{"formula": "Sc3TaNb2C6", "sg": "C2/m, no. 12", "case": "(010) slab, t_film = 4.8 Å", "xc": "DFT-r2SCAN", "surface energy per unit area [J/m2]": 3.37}
{"formula": "Mg2Zn4S3Se3", "sg": "Cm, no. 8", "case": "neutral sulfur on the selenium site (next to 4 Zn), 48 atoms/cell", "xc": "DFT-HSE06", "mean outward NN displacement Δr around the defect [angstrom]": -0.087, "max. displacement of host atoms [angstrom]": 0.092}